Compound & System & Method & Remark & Result \\
\hline
amorphous Ga-Zn-O with Ga:Zn = 1:5 & Zn atom (bonded to 4 O; 2.47 Å from the defect) at interstitial H (charge -1; as a hydroxyl; nearest metals Zn at 2.5 Å, Zn at 2.5 Å, Zn at 2.8 Å, Zn at 2.9 Å and Ga at 3.0 Å) & LAK on r²SCAN geometries & such values missed their lab check; a learned potential made the glass; metals trap two of the electrons, and in HSE06 such forms are almost never as stable as charge +1; includes a lasting rearrangement of the glass & ⁶⁷Zn NMR quadrupolar coupling parameter C_Q 15.2 MHz \\
amorphous Ga-Zn oxide (Ga:Zn = 1:1) & Zn atom (bonded to 4 O and 1 H; to 4 O without the defect; 1.73 Å from the defect) at an O vacancy with one H 2.2 Å away (charge -1; as H on metal; the missing O was bonded to 2 Ga and 2 Zn; the metals nearest to the vacant site are Ga at 1.4 Å, Ga at 1.6 Å, Zn at 2.1 Å, Zn at 2.6 Å and Zn at 2.7 Å) & DFT (r2SCAN) & such values missed their lab check; a learned potential made the glass; metals trap two of the electrons; the sign means little, as η is near 1 & ⁶⁷Zn NMR quadrupolar coupling parameter C_Q -13.4 MHz; asymmetry parameter η of the electric field gradient tensor 0.95 \\
amorphous In-Zn-O with In:Zn = 1:5 & Zn atom (bonded to 5 O; 3.69 Å from the defect) at an O vacancy (charge 0; the missing O was bonded to 2 In and 2 Zn; nearest metals In at 1.5 Å, Zn at 2.0 Å, In at 2.5 Å, Zn at 2.5 Å and Zn at 3.3 Å) & HSE06 on r²SCAN geometries & such values missed their lab check; a learned potential made the glass; includes a lasting rearrangement of the glass & ⁶⁷Zn NMR quadrupolar coupling parameter C_Q -23.1 MHz \\